Computed values

Compound; Symmetry; Theory; Longitudinal speed of sound in a polycrystal [km/s]; Transverse speed of sound in a polycrystal [km/s]; Elastic Debye temperature [K]; measured
Zr2VB6; No. 166; DFT-PBEsol; 9.751; 6.206; 964.0; -
rock-salt ZrC; Fm-3m; PET-OMAD-S (machine-learned potential); 7.873; 4.576; 647.5; longitudinal speed of sound 8.24 km/s (298 K), Debye temperature 649 K (calorimetric, per gram-atom basis, average or preferred value, low-temperature heat capacity)